Simulation summary

Calculations on atomic O adsorbed on Rh(211) precovered with 1.7 hfac per nm² (1.78 nm² cell, hfac: hexafluoroacetylacetonate) with rev-vdW-DF2 (remark: the search may have missed a lower arrangement of the layer) yield a shortest bond from adsorbate O to surface Rh of 1.87 Å.